When H2O adsorbed on a full inhibitor layer of butylphosphonic acid (bound by BuPO3H2 + OH* → PC4H10O3* + H2O; 3.3 per nm²) on amorphous HfO$_2$ with 6.7×10¹⁴ OH/cm² (surface cell area 1.19 nm²) is calculated with transition-state theory on ωB97M-V//r²SCAN+rVV10 (remark: r2SCAN+rVV10 missed its lab check on layers' densities and losses; includes a rearrangement of the surface; one patch of a glass that a learned potential made), the Arrhenius activation energy of molecular desorption (250 °C) is 0.74 eV, the log10 of the rate constant of molecular desorption in s⁻¹ (150 °C) is 8.3, the log10 of the rate constant of molecular desorption in s⁻¹ (250 °C) is 10.0, the log10 of the rate constant of molecular desorption in s⁻¹ (350 °C) is 11.1 and the log10 of the rate constant of molecular desorption in s⁻¹ (450 °C) is 11.9. When ClO⁻-mediated Si–H bond oxidation of the Si model cluster Si(SiH$_3$)$_3$–H in water (explicit solvation by 3 extra waters, 1 molar etchant, oxidation in more than one elementary step) is calculated with ωB97M-V/SMD//B3LYP-D4 (remark: this method missed its lab check), the gas-phase electronic part of the Gibbs energy barrier at 25 °C is -21.8 kJ/mol, the continuum solvation part of the Gibbs energy barrier at 25 °C is 62.5 kJ/mol, the zero-point part of the Gibbs energy barrier at 25 °C is 2.1 kJ/mol, the thermal enthalpy part of the Gibbs energy barrier at 25 °C is 0.8 kJ/mol and the entropic (-TΔS) part of the Gibbs energy barrier at 25 °C is 54.5 kJ/mol. We ran r²SCAN on r²SCAN+rVV10 geometries on intact adsorbed TaCl5 on bare TiN(100) (coverage 0.86 per nm²) and found that its work function with the adsorbate is 4.73 eV. We ran LAK on r²SCAN geometries on a Ga atom (neighbours O at 1.79, 1.82 and 1.86 Å; nearest metal Zn at 3.16 Å; 1.85 Å from the defect) with the most spin in its sphere at an O vacancy (charge +1; the missing O was bonded to 1 Ga and 2 Zn; nearest metals Ga at 1.9 Å, Zn at 2.2 Å, Zn at 2.3 Å, Zn at 3.3 Å and Zn at 3.4 Å) in non-crystalline Ga-Zn oxide of metal composition Ga:Zn = 1:2 (remark: a learned potential made the glass; this form is never the stable one in HSE06) and found that its net s spin on the atom (in its PAW sphere) is 0.073 electrons, its net p spin on the atom (in its PAW sphere) is 0.087 electrons and its net d spin on the atom (in its PAW sphere) is 0.007 electrons. We ran r2SCAN on the Sn$_\text{B}$ defect in c-BN and found that its unpaired electrons (charge +1) is 0.0 and its unpaired electrons (charge 0) is 1. We ran HSE06 on r²SCAN geometries on an O atom (bonded to 3 In and 1 Ga at 1.95 to 2.42 Å) in amorphous In-Ga-Zn-O (In:Ga:Zn = 10:1:1) (quenched sample no. 2, free of defects) (remark: such values missed their lab check; a learned potential made the glass) and found that its quadrupole coupling C_Q of ¹⁷O is -2.02 MHz. When an ordered monolayer of the carboxylic acid C7H6O2 (R-COOH → RCOO* + H*, R = phenyl, H* on a surface anion) on bare α-Al2O3(0001) is calculated with optB88-vdW on rev-vdW-DF2 geometries (remark: this kind of calculation missed its lab check), the packing density with the lowest energy per molecule (out of 2.56, 3.41 and 5.11) is 3.41 molecules/nm². We ran r2SCAN on an H atom (of a hydroxyl; nearest O at 1.006 and 1.66 Å; its O has Zn at 2.04 Å (which has 4 O), In at 2.17 Å (5 O), In at 2.25 Å (6 O)) at interstitial H (charge -1; as a hydroxyl; nearest metals Zn at 2.7 Å, In at 2.8 Å, In at 2.8 Å, In at 2.8 Å and Zn at 2.9 Å) in amorphous In-Ga-Zn-O (In:Ga:Zn = 5:1:3) (remark: such values missed their lab check, which had only other elements; a learned potential made the glass; it may ionize in a larger cell; metals trap two of the electrons, and in HSE06 such forms are almost never as stable as charge +1; includes a lasting rearrangement of the glass) and found that its quadrupole coupling C_Q of ²H is 0.180 MHz and its field-gradient asymmetry η is 0.03. When the Vac$_\text{Al}$ defect in wurtzite AlN (total magnetic moment 2 μB for q = -1 and 1 μB for q = -2) is calculated with HISS + one-dimensional multiphonon theory with HSE06 coupling (remark: from an extrapolated curve; other routes probably dominate; such values missed their lab check badly, and real capture can be far faster), the direct multiphonon capture cross-section at 300 K (hole capture at charge -2) is 5.2e-22 cm². We ran LAK with a full core hole on r²SCAN geometries on an O atom (neighbours Ga at 1.87 Å (which has 4 O), Ga at 1.91 Å (4 O), In at 2.22 Å (6 O), In at 2.46 Å (6 O); 2.22 Å from the defect) at an O vacancy (charge +2; the missing O was bonded to 1 In and 2 Ga; nearest metals Ga at 2.0 Å, In at 2.1 Å, Ga at 2.3 Å, Zn at 2.7 Å and In at 3.4 Å) in amorphous In-Ga-Zn-O (In:Ga:Zn = 3:1:1) (remark: such values missed their lab check; a learned potential made the glass) and found that its shift of the onset of the O K-edge absorption (relative to the same atom without the defect) is 0.07 eV and its shift of the centroid of the O K-edge absorption (relative to the same atom without the defect) is -0.14 eV. We ran HISS on an O-O dimer formed by self-trapped holes (peroxide, defect charge +2) in an amorphous oxide with cation ratio In:Ga:Zn = 2:1:1 (localized within a few Å of an O site at the valence band maximum, originally coordinated by one Ga (1.88 Å) and two Zn (1.88, 1.91 Å)) (remark: a learned potential made the glass; not checked against measurements, and a related check on crystals missed; one site in one model) and found that its transition level below conduction band (+2/0) is 2.00 eV and its transition level above valence band (+2/0) is 1.25 eV. When the etch step *MoBr + *Br → MoBr2(g) (the Mo is an adatom, and takes Br from the terrace) on Mo(110) with 3.6×10¹⁴ Br/cm² on its terrace (1.12 nm² supercell) is calculated with r²SCAN+rVV10, the zero-point correction to the activation barrier is -0.01 eV. We ran a collision-limit estimate on ωB97M-V//PBE0-D3(BJ) on the gas-phase reaction [AgCl]2 → 2 AgCl (remark: not checked against measurements) and found that its log10 of an upper bound on the high-pressure rate constant in s⁻¹ (200 °C) is -3.1, its log10 of an upper bound on the high-pressure rate constant in s⁻¹ (300 °C) is 0.3 and its log10 of an upper bound on the high-pressure rate constant in s⁻¹ (400 °C) is 2.7. When the dissociation of aqueous [Ni(C$_2$H$_3$N$_3$)(H$_2$O)$_5$]²⁺ into [Ni(C$_2$H$_2$N$_3$)(H$_2$O)$_5$]⁺ and H⁺ (ligand, in any protonation state: 1,2,4-triazole) is calculated with ωB97M-V/SMD//B3LYP-D4 with 12 explicit outer waters (remark: this method missed its lab check; the method's mean absolute error on like measurements is 1.6 log units), the pKa at 25 °C is 5.2 and the standard Gibbs energy of reaction at 25 °C is 29.4 kJ/mol. When the intermediate in the aqueous cleavage of the Si-N bond of Si(CH3)(OH)2-NHSiH3 (a cluster model of SiCN) by water (3 further explicit waters, in pure water, associative path; at this point: adduct) is calculated with ωB97M-V/SMD//B3LYP-D4, the Si-N Wiberg bond order (bond to the leaving group) is 0.41, the intrinsic atomic orbital charge on the central Si is 1.75 e and the intrinsic atomic orbital charge on the leaving N is -0.93 e. We ran rev-vdW-DF2 on the band of the umbrella of SiH3 bonded to Si (one mode per cell) at the reacting site after the step SiH3Cl(g) → SiH3* + Cl* (at two bonded surface atoms (bare Si and bare Si)) on otherwise H-terminated Si(110) (1.3 nm² surface cell) (remark: the product may have lower forms) and found that its harmonic wavenumber is 834 cm-1. When the reaction Si-O + H2O → Si-OH + H-O of one molecule with one Si-O bond in Si$_4$O$_5$N$_2$ glass (lowest value found among bonds of this type) is calculated with r²SCAN+rVV10 (remark: barely checked against measurements; a learned potential made the glass; probably about 0.2 eV too low, to judge by coupled cluster on molecules), the transition-state energy (relative to the free gas and the empty glass) is -0.06 eV. When gaseous ZnMe(OAc) (name: (acetato)(methyl)zinc) is calculated with PBE0-D3(BJ)//ωB97X-D3(BJ) (remark: not checked against measurements; the ion is at best metastable), the adiabatic electron affinity is 0.02 eV and the anion vertical detachment energy is 1.08 eV. We ran r²SCAN+rVV10 on r²SCAN geometries on amorphous Ta$_2$O$_5$ with one added Mo atom (most stable site in each amorphous cell, cell-averaged) (remark: not checked against measurements; a learned potential made the glass) and found that its transition level above valence band (+6/+5) is 1.62 eV, its transition level above valence band (+5/+4) is 2.14 eV, its transition level above valence band (+4/+3) is 2.66 eV, its transition level above valence band (+3/+2) is 2.70 eV, its transition level above valence band (+2/+1) is 2.99 eV and its transition level above valence band (+1/0) is 3.37 eV. When gaseous Sc(MeCp) (name: (methylcyclopentadienyl)scandium) is calculated with CCSD(T)//ωB97X-D3(BJ) (remark: not checked against measurements), the vertical ionization energy is 5.50 eV, the adiabatic ionization energy is 5.44 eV, the vertical electron affinity is 0.76 eV, the adiabatic electron affinity is 0.82 eV and the anion vertical detachment energy is 0.84 eV. We ran PBEsol on the band of the bend of CH bonded to two C and Hf (the 5th highest in wavenumber of 5 such; 3 modes per cell) at the reacting site before the step O-H* + O-Hf(C5H5)(NMe2)2* → (O)2Hf(C5H5)(NMe2)* + HNMe2 (earlier: HfCp(NMe2)3 binds at O-H and loses NMe2 as HNMe2) on a-SiO$_2$ surface at a coverage of 4.1 OH/nm² (1.5 nm² surface cell) (remark: not checked against measurements; one small patch, and a learned potential made the glass; rough, from few k-points) and found that its infrared intensity (per cell, summed over both in-plane directions) is 51 km/mol. We ran one-shot HSE06 on r²SCAN+rVV10 orbitals and geometries on a freestanding (001) film of orthorhombic TiO$_2$ (brookite, space group Pbca) with a thickness of 10 cation layers (bare slab, Miller indices for a 9.2 × 5.4 × 5.1 Å cell) (remark: this method missed its lab check; the k-mesh can miss a band edge) and found that its ionisation energy (from the bulk band edge, mean of both faces) is 8.17 eV. We ran HSE06 on the Si$_\text{Ge}$ defect in tetragonal GeO$_2$ (Δμ$_i$ = 0 for all elements, relative to the elemental phases) (remark: not checked against measurements) and found that its formation energy with Fermi level in mid gap is -2.87 eV, its most stable charge with Fermi level in mid gap is 0.00 e and its formation energy with Fermi level at valence band top (charge 0) is -2.87 eV. We ran r²SCAN+rVV10 on tetragonal (P42/nmc) HfO$_2$:Sr with Sr at a cation-site fraction of 6.25% and compensating V_O at an O-site fraction of 3.12% (film constrained in plane to the (111) net of the polar phase, biaxially strained by +2%, own lowest-energy orientation, alloy modeled by one Hf$_{30}$Sr$_2$O$_{62}$ SQS) (remark: this method missed its lab check; the tetragonal cell is distorted, and is tetragonal only on average) and found that its mean static permittivity (at fixed strain) is 28.1, its static permittivity normal to the film (at fixed strain, with its fourfold axis at about 55° to the film's normal) is 22.7, its lowest principal static permittivity (at fixed strain) is 21.7, its middle principal static permittivity (at fixed strain) is 28.6 and its highest principal static permittivity (at fixed strain) is 33.9.